Simulation summary

β-Si3N4(0001) with 6.0 NH2 and 6.0 NH per nm², etch step (*N)2(*NH)GeF + HF(g) + H2O(g) → (*N)2GeF2···*NH2 + H2O(g) (HF adding across the Ge-N back bond (to *NH), with H2O as the proton's relay; Ge in place of the reacting Si atom), 1.50 nm² cell | HSE06-D3(BJ)//r²SCAN+rVV10 with a CCSD(T) cluster correction (remark: r2SCAN+rVV10 missed its lab check on barriers) | E_a (from the adsorbed state) 1.38 eV | transition state energy E_TS referenced to the free reactants 0.29 eV | reverse barrier from the adsorbed products 0.74 eV | effective activation energy E_a,eff (largest rise from any state to any subsequent state, desorption included) 1.38 eV
GeH(GeH3)2-GeH3 + CH3COOOH reaction (aqueous Ge-Ge oxidation, cluster model of Ge), 3 additional explicit water molecules, 1 M etchant, single-step oxidation | ωB97M-V/SMD//B3LYP-D4 (remark: this method missed its lab check) | relative Gibbs energy of the pre-reactive complex (25 °C, separated reactants as zero) 22.0 kJ/mol | relative free energy of the product complex (PC) at 25 °C, with the sum of the isolated reactants set to zero -324.4 kJ/mol
α-quartz silicon dioxide in P3221, trigonal, defect pair of a vacant oxygen site and silicon-site phosphorus, global-minimum configuration found for each charge state | HSE06 hybrid DFT (remark: its two charges lie on unlike sites or axes; not checked against measurements) | donor level (+/0) above E_v 5.42 eV | shift per unit pressure of the (+1/0) defect level measured from the valence band edge, E_T − E_V 131 meV/GPa | shift per unit pressure of the (+1/0) trap depth measured from the conduction band edge, E_C − E_T -26 meV/GPa
NiCp(NO) adsorbed on Ni/Si-terminated NiSi(010) (axes b < a < c) | optB88-vdW//rev-vdW-DF2 (remark: the same calculation in rev-vdW-DF2 missed its lab check) | surface binding energy of the adsorbate, E_b (negative if bound) -2.93 eV | formation energy relative to Ni(s), CH4(g), NH3(g), H2O(g) and H2(g) 6.19 eV
amorphous ZrO2 layer between (001)-oriented TiN electrodes, Zr atom (bonded to 5 O at 1.98 to 2.29 Å and 1 N at 2.26 Å; 2.3 Å into the amorphous ZrO2 from the electrode's outer plane) in a stack | PBEsol ΔSCF on r²SCAN geometries (remark: atoms' shifts narrowly missed their lab check; one small model of the interface; the stack has a lower, rebuilt form; a final state screened by an electron from the metal, up to 1 eV under the poorly screened one; the oxide's binding energies are probably too high) | ΔBE (Zr 3d, Fermi-referenced solid minus vacuum-referenced ZrF4 gas) -9.39 eV
the reaction BH2N(C(CH3)(NCH3))(CH3)* → Me-amd* + BH2* on Rh(111), Me-amd: N,N'-dimethylacetamidinate | rev-vdW-DF2 | B-N bond length in the transition state (breaking bond) 2.25 angstrom | magnitude of the imaginary frequency at the transition state in the rigid-slab approximation 213 cm^-1 | transition-state net Bader charge of the adsorbate -0.11 e | E_ZPE(TS) − E_ZPE(IS) -0.05 eV
P42/nmc tetragonal Hf0.5Zr0.5O2 containing 6.25% yttrium and 6.25% tantalum on the metal sites, unstressed, disorder represented by a single Hf14Zr14Y2Ta2O64 quasirandom cell | r²SCAN+rVV10 (remark: not checked against measurements) | arithmetic mean of the Voigt and Reuss bulk moduli 181 GPa | shear modulus (Voigt–Reuss–Hill average) 59 GPa
amorphous Ga-Zn mixed oxide with a molar Ga-to-Zn ratio of 1:5, Zn atom (bonded to 4 O at 1.91 to 2.02 Å) (the 3rd highest in coupling of 3 such), quenched structure 1, no defects | LAK on r²SCAN geometries (remark: such values missed their lab check; a learned potential made the glass) | ⁶⁷Zn quadrupole coupling constant (C_Q) -20.0 MHz
lone Ru adatom on an Si-doped Ru(0001) surface (1/4 of top-layer sites substituted) | transition-state theory on r²SCAN+rVV10 with PBEsol's prefactor (remark: not checked against measurements; the slab's magnetism may be an artefact; the added element's arrangement is assumed) | hopping rate per path in the easiest direction at 25 °C 0.00031 s⁻¹ | hopping rate per path in the easiest direction at 100 °C 0.53 s⁻¹ | hopping rate per path in the easiest direction at 250 °C 2600 s⁻¹ | hopping rate per path in the easiest direction at 400 °C 280000 s⁻¹
wurtzite Ga0.500Sc0.500N, 180° domain wall, (21-30) wall plane, IDB* with kinks 2.5 u.c. apart, migration step = shift of the existing kinks, one random sample, N = 216 sites | r²SCAN+rVV10 | mean Ga bond length inside a domain 1.973 angstrom | mean Sc bond length inside a domain 2.090 angstrom | ⟨d(Ga)⟩ at the DW 1.977 angstrom | ⟨d(Sc)⟩ at the DW 2.095 angstrom
silicon (Si), defect pair of an interstitial carbon atom and substitutional tin, defect charge 0, Cs point symmetry | r2SCAN meta-GGA | C–Si separation averaged over 3 neighbours of the defect's carbon atom (64-site supercell, single-k-point sampling) 1.768 angstrom | total spin moment m_spin 0 Bohr magnetons
tetragonal rutile stannic oxide, oxygen-site carbon, charge +2, C1 symmetry, local vibrational mode: the 3rd highest of 3, mainly a stretch of Sn-C | HSE06 at r²SCAN's lattice (remark: its lab check passed, but had no case like this; may lie within the host's longitudinal optical band) | harmonic vibrational wavenumber 800 cm^-1